Formula & Symmetry & Theory & Remark & Result \\
\hline
Ba2CrMn3P4 & P42/mcm & r2SCAN+rVV10 & the magnetic order is undecided & largest atomic moment 3.63 μB; magnetisation 0.00 T; size of the spin polarisation at Fermi level 0.0 % \\
HfReB$_{4}$ & Cmmm, #65 & r2SCAN & - & bulk modulus 284 GPa \\